r2SCAN+rVV10 predicts that P-3m1 CaO2H2(0001) on Imma MgB7(001) has a work of separation of 0.696 J/m², a shortest distance across of 2.06 Å and an interface dipole of -3.19 eV.
r2SCAN+rVV10 gives MAX-phase Ti<sub>2</sub>AlN(0001) deposited on 4H SiC(0001)B, fit 3 (remark: this method failed a lab check: work of separation) a work of separation of 6.33 J/m².
r2SCAN+rVV10 predicts that tetragonal Ti<sub>5</sub>Se<sub>4</sub>(100) deposited on trirutile MgSb<sub>2</sub>O<sub>6</sub>(101) (remark: this method failed a lab check: work of separation) has a work of separation of 1.98 J/m².
r2SCAN+rVV10 gives Fm-3m LiCl(100) on Pbca HfO2(010) a work of separation of 1.30 J/m², a shortest distance across of 1.85 Å and an interface dipole of -1.46 eV.
r2SCAN+rVV10 gives P-31m Ta2N(10-10) on P63mc ZnO(10-10) (remark: this method failed a lab check: work of separation) a work of separation of 2.76 J/m².
r2SCAN+rVV10 predicts that perovskite CaSnO<sub>3</sub>(010) deposited on orthorhombic BaTiO<sub>3</sub>(100) has a work of separation of 2.84 J/m², a shortest distance across of 1.93 Å and an interface dipole of -1.88 eV.
r2SCAN+rVV10 predicts that Fm-3m Ni(100) on Fm-3m Cu(100), fit 2 has a work of separation of 4.78 J/m², a shortest distance across of 2.48 Å and a contact potential of 0.403 eV.
r2SCAN+rVV10 gives Fm-3m CoSi2(111) on P21/c HfO2(10-1) (remark: this method failed a lab check: work of separation) a work of separation of 1.43 J/m².